DFT results

When the (010) surface plane of LaY<sub>3</sub>S<sub>6</sub> (No. 11) (4.0 Å thick film) is calculated with DFT-PBEsol, the ionization energy is 6.14 eV. We ran DFT-r2SCAN on the (11-20) surface plane of MnFe<sub>2</sub>Co (No. 187) (6.1 Å thick film) (remark: doubtful) and found that its surface energy is 1.67 J/m2. When the (001) surface plane of Ba<sub>4</sub>In<sub>2</sub>O (No. 141) (15.2 Å thick film) is calculated with SevenNet-0 (machine-learned potential), the surface energy is 0.19 J/m2. When HfZrTaSe<sub>6</sub> (No. 146) is calculated with BEEF-vdW (remark: doubtful: it includes the strain energy of another functional's geometry), the formation energy is -1.10 eV/atom. When a neutral Ca vacancy (V<sub>Ca</sub>) (site 1 of 3) in Ca<sub>5</sub>Pd<sub>2</sub>Ge (No. 69) (32-atom supercell, referenced to the pure elements) is calculated with DFT-r2SCAN (remark: doubtful: a label or description may not fit the structure that was computed), the formation energy is 1.05 eV. When Au substituting for Co in HfCo2Al5 (I4/mmm) (1 in 8) is calculated with DFT-r2SCAN, the substitution energy is 0.71 eV. We ran DFT-HSE06 on the (100) surface plane of Au<sub>4</sub>Ag<sub>5</sub>In (No. 12) (21.7 Å thick film) (remark: doubtful) and found that its density of states within about 0.2 eV of the Fermi level is 0.210 states/eV per atom. We ran HISS on a neutral Cu-on-Al antisite defect (Cu<sub>Al</sub>) (site 5 of 5) in Ag<sub>2</sub>Cu<sub>5</sub>Al<sub>5</sub> (No. 156) (48 atoms/cell) and found that its density of states within about 0.4 eV of the Fermi level is 0.239 states/eV per atom. When the (010) surface plane of InAlN<sub>2</sub> (No. 33) (16.6 Å thick film) is calculated with AM05, the electron affinity is 3.90 eV. We ran DFT (LDA) on neutral C at an interstitial site (C<sub>i</sub>) in RuAl<sub>12</sub> (No. 204) (26 atoms/cell) and found that its density of states within about 0.4 eV of the Fermi level is 0.321 states/eV per atom. We ran DFT-HSE06 on the (10-10) surface of Co2Pd (P-62m) (15.5 Å film) and found that its work function is 4.30 eV. We ran DFT-HSE06 on a neutral Ba interstitial in Ba4NiSbO8 (Cmmm) (28-atom cell) and found that its calculated widest gap near the Fermi level is 3.755 eV, its calculated gap between filled and empty levels is 3.755 eV, its net spin moment of the cell is 4 μB and its largest spin moment on one atom is 1.714 μB. We ran HISS on Pb<sub>3</sub>Sn<sub>2</sub>SeTe<sub>4</sub> (No. 139) and found that its calculated smallest direct gap is 0.440 eV. We ran DFT-PBEsol on a neutral Br vacancy (site 1 of 2) in Cs4HBr3 (Cmmm) (32-atom cell, from the pure elements) and found that its formation energy is 4.06 eV. When Re substituting for Si (site 1 of 2) in α-Si3N4 (P31c) (1 in 12) is calculated with DFT-HSE06 (remark: doubtful), the largest spin moment on one atom is 0.490 μB. When Mg2Y3In (P-3m1) is calculated with optB86b-vdW, the density of states within about 0.2 eV of the Fermi level is 0.939 states/eV per atom. When In<sub>3</sub>Al<sub>2</sub>P<sub>5</sub> (No. 12) is calculated with SOGGA (remark: doubtful: it includes the strain energy of another functional's geometry), the formation energy is -0.13 eV/atom. When In<sub>2</sub>AlP<sub>2</sub>As (No. 1) is calculated with DFT-HSE06, the calculated band gap is 1.72 eV. We ran DFT-PBEsol on La4SbTe3 (C2/m) and found that its density of states within about 0.4 eV of the Fermi level is 0.605 states/eV per atom. When MnP-type WP is calculated with DFT-r2SCAN, the density of states within about 0.4 eV of the Fermi level is 0.425 states/eV per atom. When the (11-20) surface plane of La<sub>2</sub>CoMnO<sub>6</sub> (No. 148) (10.9 Å thick film) is calculated with SevenNet-0 (machine-learned potential), the surface energy is 0.79 J/m2. We ran DFT-r2SCAN on the (100) surface of YMnPdSi2 (I-4m2) (6.0 Å film) and found that its density of states within about 0.2 eV of the Fermi level is 0.525 states/eV per atom, its spin polarisation near the Fermi level is 5.85 % and its largest spin moment on one atom is 3.877 μB. We ran PET-MAD-S 1.6 (machine-learned potential) on Nb3V3Mo6Si4 (P1) and found that its bulk modulus is 192 GPa. When ScSnSbTe<sub>4</sub> (No. 8) is calculated with evGW0@r2SCAN, the calculated band gap is 0.65 eV. When Hf<sub>3</sub>ScGe<sub>4</sub>Sb<sub>4</sub> (No. 107) is calculated with PET-OMAD-S (machine-learned potential), the transverse speed of sound in a polycrystal is 2.660 km/s and the elastic Debye temperature is 321.1 K. We ran DFT-r2SCAN on Zr incorporated on the Y sublattice (Zr<sub>Y</sub>) in YPtSi (No. 62) (site fraction 1/8) and found that its substitution energy is 0.49 eV. When Sb incorporated on the S sublattice (Sb<sub>S</sub>) in MgHgZn<sub>2</sub>S<sub>4</sub> (No. 121) (site fraction 1/16) is calculated with DFT-HSE06, the calculated widest gap near the Fermi level is 1.236 eV and the calculated gap between filled and empty levels is 0.000 eV. We ran HISS on the (11-20) surface plane of ZnAlPS (No. 160) (9.6 Å thick film) (remark: doubtful: it includes the strain energy of another functional's geometry) and found that its surface energy is 0.81 J/m2. When a neutral N vacancy (next to 3 V and 3 Zr) in HfZr2V2N5 (R-3m) (40-atom cell, from the pure elements) is calculated with PET-OMat-S (machine-learned potential), the formation energy is 2.63 eV. When a neutral Si vacancy (V<sub>Si</sub>) (site 2 of 2) in Ba<sub>2</sub>ZnSi<sub>3</sub> (No. 69) (24-atom supercell, referenced to the pure elements) is calculated with OFR2 (remark: doubtful: it includes the strain energy of another functional's geometry), the formation energy is 1.94 eV. When the (001) surface plane of Zr<sub>2</sub>CoGe (No. 11) (13.7 Å thick film) is calculated with HISS, the calculated band gap is 0.00 eV. When the (100) surface plane of AgGaS<sub>2</sub> (No. 31) (7.8 Å thick film) is calculated with DFT-PBEsol, the surface energy is 0.25 J/m2.